Ca1 S2 Sn1 (P2_1/m, No. 11) was studied in r²SCAN+rVV10, where its B/G ratio equals 1.60, its longitudinal sound velocity equals 4.77 km/s, its transverse sound velocity equals 2.78 km/s, its Debye velocity equals 3.09 km/s, its Debye temperature θD equals 320 K and its minimum lattice thermal conductivity equals 0.70 W m⁻¹ K⁻¹.